DFT results

CdInPSe [R3m] by r2SCAN => electronic part of the relative permittivity at the r²SCAN level 8.17
defect chalcopyrite ZnAl2Se4 by HSE06 with spin-orbit coupling where it matters, at 300 K => valence-band DOS effective mass md* from HSE06 1.89 m_0
TmPtCuSi2 [I-4m2] by r2SCAN => average vacancy-set energy 1.67 eV
HfGeS3 [Pnma], (001) surface by r2SCAN+rVV10 => specific surface energy 0.18 J/m²
Cd24ZnBe7Se32 [P-43m] by r2SCAN+rVV10 => net magnetic moment μ 0.00 μB/atom
La3CoSn7 [Amm2] by r2SCAN+rVV10 => calculated E_gap 0.00 eV
Fe3Co [P4/mmm] by r2SCAN => theoretical density 8.23 g/cm^3, decomposition energy (negative if stable) 4 meV atom⁻¹, cohesive energy (E_coh) 4.80 eV per atom, total density of states (TDOS) at EF 0.31 per eV per atom
KAg2NbSe4 [Ama2] by HSE06 => calculated minimum direct energy gap 2.16 eV
SrMg2N2 [P-3m1] by the study of doping limits (r2SCAN+rVV10, against HSE06's band edges) => EC − EF at the n-type doping limit 0.11 eV, p-type pinning energy relative to the VBM 0.32 eV
InGaTe [Cmcm] by r2SCAN+rVV10 => Wulff-averaged surface energy 0.444 J/m², Wulff area fraction of the main facet family 29 %, equilibrium morphology flatness 1, Wulff shape elongation 1.03, sphericity of the Wulff shape 0.95, formation energy ΔEf for a 5 nm crystallite -0.100 eV per atom
ordered Ba0.25Sr0.75O [Pm-3m], K on the Sr site by r2SCAN, against HSE06's band edges => acceptor CTL w.r.t. VBM 0.52 eV, min(ET − EV, EC − ET) for the deepest defect level 0.52 eV
KLuTe2 [R-3m] by r2SCAN+rVV10 => net magnetic moment μ 0.00 μB/atom
Heusler Co2TiGe by r2SCAN => RMS Fermi velocity vF,rms 4.57 10⁵ m/s, plasma frequency along the a axis 2.95 eV, Drude plasma frequency for E ∥ b 2.95 eV, plasma frequency along the c axis 2.95 eV
Zr2Mo2C3 [C2/m], isolated Sb solute atom by r2SCAN => enthalpy of solution of Sb 4.30 eV, E_sol(Sb) at the solubility limit 4.40 eV, ΔV per Sb atom 4.6 Å3
Ag2ZnSnTeSe3 [Cm] by r2SCAN+rVV10 => bulk modulus B 53 GPa
MnMoTeO6 [P21212] by r2SCAN+U+rVV10 => barrier height for layer gliding 23.29 meV Å⁻², sliding barrier ΔE_slide (larger value if there are two inequivalent gaps) 23.29 meV Å⁻²